Calculated properties

We ran GGA-PBEsol on Bi$_4$Ca$_4$O$_8$IBr$_3$ (Cm, monoclinic) and found that its mean distance from I to its 22 nearest neighbours is 3.726 Å and its mean distance from Br to its 22 nearest neighbours is 3.725 Å.